DFT results

DFT (PBEsol) run on ZrGeTe [P4/nmm], (100) surface, 7.8 Å film finished: mean distance to the nearest neighbour = 2.785 Å, distance between the film's outermost nuclei = 6.207 Å, shortest distance between two atoms = 2.631 Å
DFT (PBE) run on rock-salt ScN [Fm-3m], (001) face, thickness t = 15.8 Å finished: mean distance to the nearest neighbour = 2.218 Å, distance between the film's outermost nuclei = 13.43 Å, shortest distance between two atoms = 2.180 Å
DFT (PBEsol) run on Ta2O5 [Pmmn], (010) face, thickness t = 13.0 Å finished: mean distance to the nearest neighbour = 1.930 Å, distance between the film's outermost nuclei = 11.01 Å, shortest distance between two atoms = 1.880 Å
DFT (PBE) run on Zn3Si2GeCl18, nanosheet finished: mean distance to the nearest neighbour = 2.297 Å, height between the outermost atoms = 2.730 Å, lattice constant a = 10.63 Å, mean distance from Ge to its 6 nearest neighbours = 2.335 Å, mean distance from Si to its 6 nearest neighbours = 2.240 Å